First-principles data

| Formula | Functional | Remark | Mean coordination of the cations | Mean bond length [Å] | Formation energy [eV/atom] |
|---|---|---|---|---|---|
| amorphous Si51B36Y13 oxide | r2SCAN+rVV10 | a learned potential made the glass | 3.93 | 1.693 | -2.92 |
| Nb0.8Ti0.2Ox glass | r2SCAN+rVV10 | a learned potential made the glass | 5.63 | 1.955 | -2.92 |
| amorphous Nb77Ta23 oxide | r2SCAN+rVV10 | a learned potential made the glass | 5.63 | 1.953 | -2.88 |
| Nb0.51W0.22Ti0.2Si0.07Ox glass | r2SCAN+rVV10 | a learned potential made the glass | 5.25 | 1.900 | -2.76 |
| Nb0.83Pb0.17Ox glass | r2SCAN+rVV10 | a learned potential made the glass | 5.62 | 2.055 | -2.70 |